We ran HSE06 on r2SCAN geometries on an O atom (bonded to 2 In and 1 Zn; 3.81 Å from the defect) at an O vacancy holding two H (charge +2; as one H on metal and a hydroxyl; the missing O was bonded to 2 In, 1 Ga and 1 Zn; nearest metals Ga at 1.9 Å, In at 2.2 Å, In at 2.6 Å, Zn at 2.6 Å and Zn at 3.5 Å) in reduced-density amorphous InGaZnO$_4$ (ρ = 4.75 g cm⁻³) (remark: such values missed their lab check; a learned potential made the glass) and found that its electric quadrupole coupling constant C_Q of the O-17 nucleus is 5.37 MHz.